Calculated properties

Formula	Case	Theory	Remark	Mean electron affinity χ of the two faces, referenced to the bulk conduction band minimum [eV]
free-standing (001) slab of monoclinic (P21/c) HfO2 with 6 cation layers	with 1 HCl taken up on each face per 26 Å² cell	HSE06 on r2SCAN+rVV10 geometries	not checked against measurements; sensitive to the arrangement of H; the k-mesh can miss a band edge	2.99